Calculated properties

- Ca2SnO2Se2 (C2/m): r²SCAN gap slope with pressure 29.0 meV/GPa, computed gap slope with log volume -1.63 eV, computed least direct gap slope with log volume -1.40 eV, hydrostatic bulk modulus 56.1 GPa
- C11H10N2 (P-1): r²SCAN+rVV10 gap slope with pressure -119 meV/GPa, computed gap slope with log volume 1.30 eV, computed least direct gap slope with log volume 1.30 eV, hydrostatic bulk modulus 10.9 GPa
- Nd2O2(O2) (C2/m): r²SCAN (remark: 4f levels left out) gap slope with pressure 23.1 meV/GPa, computed gap slope with log volume -3.25 eV, computed least direct gap slope with log volume -2.83 eV, hydrostatic bulk modulus 141 GPa
- TiRuTe (F-43m): r²SCAN gap slope with pressure 0.6 meV/GPa, computed gap slope with log volume -0.10 eV, computed least direct gap slope with log volume -7.87 eV, hydrostatic bulk modulus 158 GPa
- Ti3O5 (C2/m): r²SCAN+U gap slope with pressure -20.5 meV/GPa, computed gap slope with log volume 2.95 eV, computed least direct gap slope with log volume 2.95 eV, log moment slope with log volume 1.59, hydrostatic bulk modulus 144 GPa
- Ta2Ir2AlSb (I-42d): r²SCAN gap slope with pressure -4.2 meV/GPa, computed gap slope with log volume 0.85 eV, computed least direct gap slope with log volume 0.85 eV, hydrostatic bulk modulus 199 GPa
- K2Ta4O11 (R-3c): r²SCAN gap slope with pressure 18.6 meV/GPa, computed gap slope with log volume -3.50 eV, computed least direct gap slope with log volume -3.58 eV, hydrostatic bulk modulus 189 GPa
- Sn5Se4 (P2_1/c): r²SCAN+rVV10 gap slope with pressure -284 meV/GPa, computed gap slope with log volume 7.36 eV, computed least direct gap slope with log volume 6.27 eV, hydrostatic bulk modulus 25.9 GPa
- Pb3O4 (P4_2/mbc): r²SCAN gap slope with pressure 11.5 meV/GPa, computed gap slope with log volume -0.53 eV, computed least direct gap slope with log volume -0.81 eV, hydrostatic bulk modulus 46.2 GPa
- Sr2Ta2O7 (Fd-3m): r²SCAN gap slope with pressure 3.1 meV/GPa, computed gap slope with log volume -0.52 eV, computed least direct gap slope with log volume -0.52 eV, hydrostatic bulk modulus 168 GPa
- Mn2V3O8 (C2/m): r²SCAN+U gap slope with pressure -19.4 meV/GPa, computed gap slope with log volume 2.86 eV, computed least direct gap slope with log volume 2.80 eV, log moment slope with log volume 0.24, hydrostatic bulk modulus 147 GPa
- MgBe2P2 (P-3m1): r²SCAN gap slope with pressure -15.4 meV/GPa, computed gap slope with log volume 1.44 eV, computed least direct gap slope with log volume -0.27 eV, hydrostatic bulk modulus 93.7 GPa
- BaCu2F8 (I422): r²SCAN gap slope with pressure -8.9 meV/GPa, computed gap slope with log volume 0.22 eV, computed least direct gap slope with log volume 0.04 eV, hydrostatic bulk modulus 25.1 GPa
- In3AlSb4 (I-42m): r²SCAN+rVV10 gap slope with pressure 134 meV/GPa, computed gap slope with log volume -6.58 eV, computed least direct gap slope with log volume -6.58 eV, hydrostatic bulk modulus 48.9 GPa
- Cs2YbFe(CN)6 (Fm-3m): r²SCAN gap slope with pressure -20.1 meV/GPa, computed gap slope with log volume 0.97 eV, computed least direct gap slope with log volume 0.94 eV, hydrostatic bulk modulus 48.4 GPa
- BaTeF (C2/m): r²SCAN+rVV10 gap slope with pressure -8.1 meV/GPa, computed gap slope with log volume 0.31 eV, computed least direct gap slope with log volume 1.36 eV, hydrostatic bulk modulus 38.2 GPa
- C12H22ClNO4 (P2_1): r²SCAN+rVV10 gap slope with pressure -84.6 meV/GPa, computed gap slope with log volume 1.25 eV, hydrostatic bulk modulus 14.8 GPa
- C30H24CdN4O8 (P-1): r²SCAN+rVV10 gap slope with pressure -34.4 meV/GPa, computed gap slope with log volume 0.43 eV, computed least direct gap slope with log volume 0.36 eV, hydrostatic bulk modulus 12.6 GPa
- CdIn2SiAs4 (I-42m): r²SCAN+rVV10 gap slope with pressure 97.1 meV/GPa, computed gap slope with log volume -6.31 eV, computed least direct gap slope with log volume -6.31 eV, hydrostatic bulk modulus 64.9 GPa
- TlZnAsO4 (P2_1): r²SCAN gap slope with pressure -59.9 meV/GPa, computed gap slope with log volume 2.49 eV, hydrostatic bulk modulus 41.6 GPa
- YMnInS3 (Cmcm): r²SCAN gap slope with pressure -95.2 meV/GPa, computed gap slope with log volume 2.48 eV, computed least direct gap slope with log volume 2.06 eV, log moment slope with log volume 0.04, hydrostatic bulk modulus 26.0 GPa
- Cs3AsO4 (Pnma): r²SCAN gap slope with pressure 132 meV/GPa, computed gap slope with log volume -4.04 eV, computed least direct gap slope with log volume -4.04 eV, hydrostatic bulk modulus 30.6 GPa
- NaBrO4·H2O (C2/c): r²SCAN gap slope with pressure 4.5 meV/GPa, computed gap slope with log volume -0.08 eV, computed least direct gap slope with log volume 0.12 eV, hydrostatic bulk modulus 16.7 GPa
- CrSn2F6 (P-1): r²SCAN+U+rVV10 gap slope with pressure -153 meV/GPa, computed gap slope with log volume 3.56 eV, computed least direct gap slope with log volume 3.37 eV, log moment slope with log volume 0.03, hydrostatic bulk modulus 23.3 GPa
- PdSe2 (P21/c): r²SCAN+rVV10 gap slope with pressure -115 meV/GPa, computed gap slope with log volume 3.59 eV, computed least direct gap slope with log volume 3.74 eV, hydrostatic bulk modulus 31.3 GPa
- K2NiF4-type Rb2MgF4 (I4/mmm): r²SCAN gap slope with pressure 140 meV/GPa, computed gap slope with log volume -6.59 eV, computed least direct gap slope with log volume -6.64 eV, hydrostatic bulk modulus 47.1 GPa
- MgSnAsP (Cc): r²SCAN+rVV10 gap slope with pressure 86.0 meV/GPa, computed gap slope with log volume -5.12 eV, computed least direct gap slope with log volume -5.12 eV, hydrostatic bulk modulus 59.5 GPa
- ZnAl4S7 (Pmn21): r²SCAN+rVV10 gap slope with pressure -93.5 meV/GPa, computed gap slope with log volume 2.70 eV, computed least direct gap slope with log volume 1.97 eV, hydrostatic bulk modulus 28.9 GPa
- BaSrMgWO6 (F-43m): r²SCAN gap slope with pressure 8.6 meV/GPa, computed gap slope with log volume -1.20 eV, computed least direct gap slope with log volume -1.29 eV, hydrostatic bulk modulus 140 GPa
- Cs2CeO3 (Cmc2_1): r²SCAN gap slope with pressure 0.9 meV/GPa, computed gap slope with log volume -0.03 eV, computed least direct gap slope with log volume -0.04 eV, hydrostatic bulk modulus 36.8 GPa
- Ba2Zr3S8 (C2/m): r²SCAN+rVV10 gap slope with pressure -13.6 meV/GPa, computed gap slope with log volume 0.71 eV, computed least direct gap slope with log volume 1.24 eV, hydrostatic bulk modulus 52.1 GPa
- KNiIO6 (P312): r²SCAN gap slope with pressure 16.6 meV/GPa, computed gap slope with log volume -0.83 eV, computed least direct gap slope with log volume -0.86 eV, hydrostatic bulk modulus 50.2 GPa